## Co2TiZr3Ge2 (Pm)
r2SCAN results
formation energy: -0.56 eV per atom